DFT results

SrTiO₃ (amorphous), reaction Sr-O + NH3 → Sr-NH2 + H-O of one molecule with one Sr-O bond, a single bond of length 2.41 Å selected for low TS energy, target Sr bound to 7 O, departing O bound to 2 Ti plus 1 Sr at 106° and 159° from the bond / r²SCAN+rVV10 (remark: a learned potential made the glass; other bonds change too; the attacked bond doesn't fully break) / zero-point correction to the reaction energy (from the free gas and the empty glass): 0.09 eV